First-principles data

With r2SCAN+rVV10, we obtain for a surface Ir atom (bonded to 9 Ir, and to O of the adsorbate; 0.1 Å above the adsorbate-free surface's top heavy atom; one of 6 alike) beside reacted O3 (split into O2 (on Ir) and O (on Ir)) on clean Ir(111) (adsorbed at an areal density of 0.98/nm²) (remark: other products may be lower) a shortest Ir-Ir bond distance of 2.66 Å, a longest Ir–Ir bond length of 2.78 Å and a r(Ir_surf–O_ads) of 2.03 Å.